DFT results

r²SCAN gives SnSi3O8 (Immm, orthorhombic) a ρ of 5.171 g/cm³, an average nearest-neighbour interatomic distance of 1.797 angstrom, an a of 5.635 angstrom, a unit-cell parameter b of 6.039 angstrom, a lattice parameter c of 6.246 angstrom and a mean distance between the silicon site and the 6 closest atoms of 1.813 angstrom. r2SCAN+rVV10 gives Sc2MnIr2Sn (P-3m1, trigonal) an electronic density of states near the Fermi level (within about 0.2 eV) of 0.348 states/eV per atom, a spin polarization around the Fermi energy of 26.38 % and a largest single-site spin moment (m_max) of 4.095 μ_B.